Calculated properties

Calculations on α-CdSO4 [Pmn21] with r²SCAN yield a compression modulus of 69 GPa. With r2SCAN+rVV10, we obtain for ArThSn2O4 [P4/mmm] a compression modulus of 28 GPa. Calculations on EuPdSn2 [Cmcm] with r²SCAN yield a compression modulus of 61 GPa. Calculations on Cu2GaSiPS3 [Pmn21] with r²SCAN yield a compression modulus of 86 GPa.